DFT results

## rhombohedral NaAg3ZrSe3S (space group #160)
DFT-r2SCAN results
E_form: -0.85 eV per atom